r2SCAN predicts that the Sr-Al compound SrAl2 in No. 141 (in the unit cell of SrZn2) has an electronic DOS in a window of about ±0.2 eV centered on the Fermi energy of 0.635 states/eV per atom, a directionally averaged bare plasma frequency of 4.009 eV, an unscreened plasma energy in the basal plane of 4.136 eV, an intraband plasma energy for polarisation parallel to the c axis of 3.743 eV, a (ρλ)_avg over directions of 15.12 10⁻¹⁶ Ω m² and a product of resistivity and electron mean free path in the ab plane of 14.05 10⁻¹⁶ Ω m².

r2SCAN gives AlAs3In3N in No. 160 an electronic DOS in a window of about ±0.2 eV centered on the Fermi energy of 0.062 states/eV per atom.

r2SCAN predicts that NbMoAgAl5 in Pmm2 has an electronic DOS in a window of about ±0.2 eV centered on the Fermi energy of 0.312 states/eV per atom.

r2SCAN gives the Zr-Ti-W compound ZrTiW4 in No. 216 an electronic DOS in a window of about ±0.2 eV centered on the Fermi energy of 0.400 states/eV per atom, a directionally averaged bare plasma frequency of 4.564 eV and a (ρλ)_avg over directions of 16.15 10⁻¹⁶ Ω m².

HISS predicts that the gold indium palladium antimonide Au2InPd2Sb in No. 115 has an electronic DOS in a window of about ±0.2 eV centered on the Fermi energy of 0.375 states/eV per atom.

rVV10 predicts that the Pd-Au-In compound PdAuIn in No. 74 (in the unit cell of NiAuIn) has an electronic DOS in a window of about ±0.2 eV centered on the Fermi energy of 0.349 states/eV per atom.

HISS predicts that La7In in Fm-3m (+1.5% uniaxial strain along [110]) has an electronic DOS in a window of about ±0.2 eV centered on the Fermi energy of 1.164 states/eV per atom, an energy relative to the unstrained structure of 0.142 meV per atom and a uniaxial stress (tension positive) of 0.286 GPa.

PBEsol+SOC predicts that the Ru-Al compound Ru2Al3 in No. 139 has an electronic DOS in a window of about ±0.2 eV centered on the Fermi energy of 0.268 states/eV per atom.

PBEsol+SOC gives the zirconium iridium arsenide ZrIr2As2 in No. 139 an electronic DOS in a window of about ±0.2 eV centered on the Fermi energy of 0.460 states/eV per atom.

PBEsol+SOC gives the zirconium tungsten cobalt silicide ZrWCoSi2 in No. 119 (+3% equibiaxial strain in (110)) an electronic DOS in a window of about ±0.2 eV centered on the Fermi energy of 0.909 states/eV per atom, a max. atomic spin moment ms of 1.053 μ_B and a largest orbital moment magnitude on any atom of 0.049 μ_B.

PBEsol predicts that the Mg-Pd-In compound Mg6PdIn2 in No. 189 has an electronic DOS in a window of about ±0.2 eV centered on the Fermi energy of 0.345 states/eV per atom.

optB86b-vdW predicts that the Nb-Pd-Cu compound NbPdCu4 in No. 216 has an electronic DOS in a window of about ±0.2 eV centered on the Fermi energy of 0.644 states/eV per atom.

HSE06 gives the Zr-In compound ZrIn3 in No. 139 (-1.2% equibiaxial strain in (001)) an electronic DOS in a window of about ±0.2 eV centered on the Fermi energy of 0.282 states/eV per atom, a mean Fermi velocity ⟨vF⟩ of 7.880 10⁵ m/s, an energy relative to the unstrained structure of 4.314 meV per atom and an average in-plane normal stress (+ tensile, − compressive) of -2.478 GPa.

PBEsol gives the La-Ag compound LaAg in No. 63 an electronic DOS in a window of about ±0.2 eV centered on the Fermi energy of 1.033 states/eV per atom, a mean Fermi velocity ⟨vF⟩ of 2.677 10⁵ m/s, a directionally averaged bare plasma frequency of 3.006 eV and a (ρλ)_avg over directions of 18.38 10⁻¹⁶ Ω m².

TPSS predicts that HfTiAg2 in P4mm has an electronic DOS in a window of about ±0.2 eV centered on the Fermi energy of 0.577 states/eV per atom and a mean Fermi velocity ⟨vF⟩ of 4.192 10⁵ m/s.

r2SCAN predicts that the Sr-Pt-Zn compound SrPt2Zn3 in No. 191 has an electronic DOS in a window of about ±0.2 eV centered on the Fermi energy of 0.335 states/eV per atom, a directionally averaged bare plasma frequency of 6.418 eV, an unscreened plasma energy in the basal plane of 5.087 eV, an intraband plasma energy for polarisation parallel to the c axis of 8.474 eV, a (ρλ)_avg over directions of 11.13 10⁻¹⁶ Ω m² and a product of resistivity and electron mean free path in the ab plane of 15.63 10⁻¹⁶ Ω m².

optB88-vdW predicts that Ni3Al2Sn in P-3m1 has an electronic DOS in a window of about ±0.2 eV centered on the Fermi energy of 0.320 states/eV per atom.

TASK gives B2CNi2Y in No. 139 (+1.2% equibiaxial strain in (100)) an electronic DOS in a window of about ±0.2 eV centered on the Fermi energy of 0.486 states/eV per atom.

revTPSS predicts that HfMoS3Te in No. 156 has an electronic DOS in a window of about ±0.2 eV centered on the Fermi energy of 0.307 states/eV per atom.

WC gives Ta5V in P4/mmm an electronic DOS in a window of about ±0.2 eV centered on the Fermi energy of 1.477 states/eV per atom.

LDA predicts that Pd2AuSn in Fm-3m has an electronic DOS in a window of about ±0.2 eV centered on the Fermi energy of 0.423 states/eV per atom and a mean Fermi velocity ⟨vF⟩ of 8.797 10⁵ m/s.

PBEsol gives the Ti-Nb-Pt compound TiNbPt6 in No. 123 (in the unit cell of TiNbRu6) an electronic DOS in a window of about ±0.2 eV centered on the Fermi energy of 0.998 states/eV per atom.

PBEsol predicts that ScZrIr2 in Cmmm has an electronic DOS in a window of about ±0.2 eV centered on the Fermi energy of 0.516 states/eV per atom, a mean Fermi velocity ⟨vF⟩ of 5.503 10⁵ m/s, a shear modulus (VRH average) of 64.52 GPa, a Hill Young's modulus EH of 174.3 GPa, a directionally averaged bare plasma frequency of 5.615 eV and a (ρλ)_avg over directions of 10.64 10⁻¹⁶ Ω m².

optB88-vdW predicts that Ge3MoSiTi in No. 5 (-0.75% equibiaxial strain in (010)) has an electronic DOS in a window of about ±0.2 eV centered on the Fermi energy of 0.430 states/eV per atom, an energy relative to the unstrained structure of 1.350 meV per atom and an average in-plane normal stress (+ tensile, − compressive) of -2.171 GPa.

r2SCAN+rVV10 predicts that the Ir-Co-Al compound Ir2CoAl4 in No. 166 has an electronic DOS in a window of about ±0.2 eV centered on the Fermi energy of 0.513 states/eV per atom.

N12 gives IrPt4 in I4/m an electronic DOS in a window of about ±0.2 eV centered on the Fermi energy of 1.619 states/eV per atom.

optB86b-vdW predicts that the Sc-Zr-Zn compound ScZrZn in No. 129 (in the unit cell of ScZrAl) has an electronic DOS in a window of about ±0.2 eV centered on the Fermi energy of 1.216 states/eV per atom.

rSCAN gives the molybdenum lead antimonide Mo2Pb3Sb in No. 42 (in the unit cell of Mo2Sn3Sb) an electronic DOS in a window of about ±0.2 eV centered on the Fermi energy of 0.495 states/eV per atom.

PBEsol predicts that GeRu6Si2 in No. 189 has an electronic DOS in a window of about ±0.2 eV centered on the Fermi energy of 0.914 states/eV per atom, a shear modulus (VRH average) of 97.08 GPa, a Hill Young's modulus EH of 259.4 GPa, an elastic tensor component C11 of 375.0 GPa, an elastic tensor component C12 of 255.9 GPa and an elastic tensor component C13 of 180.1 GPa.

r2SCAN+rVV10 predicts that RhCu2Zn3 in P4/mmm has an electronic DOS in a window of about ±0.2 eV centered on the Fermi energy of 0.279 states/eV per atom.

HISS predicts that VCrIr3Mn3 in P-6m2 (-2% uniaxial strain along [11-20]) (remark: doubtful: the cells may differ in a second way, such as a distortion that only some of them made, so their differences needn't come from the stated change) has an electronic DOS in a window of about ±0.2 eV centered on the Fermi energy of 0.377 states/eV per atom, an energy relative to the unstrained structure of -4.704 meV per atom and a uniaxial stress (tension positive) of -4.311 GPa.

r2SCAN+rVV10 gives As4Te3 in No. 166 (at a pressure of 1.5 GPa) an electronic DOS in a window of about ±0.2 eV centered on the Fermi energy of 0.098 states/eV per atom.